At the LDA level, Mg2Co3Ni3C2 [P-4m2] shows a volume per atom of 10 Å³ per atom.
According to GGA-PBEsol, tetragonal LaYAl$_{2}$O$_{6}$ [P4/mmm] (at 20 GPa) has a volume per atom of 10 Å³ per atom.